Simulation summary

Task: estimate the r2SCAN+rVV10 result for the band of the O-H stretch of OH bonded to Hf and Si (one mode per cell) at the reacting site after the step O-H* + Hf(OiPr)4 → O-Hf(OiPr)3* + iPrOH on SiO2(101) (α-cristobalite, 4.9 single silanols/nm²) (cell area 1.6 nm²) (remark: not checked against measurements; the product may have lower forms).
Answer: integrated IR absorption intensity per cell, polarised along the surface normal 10 km/mol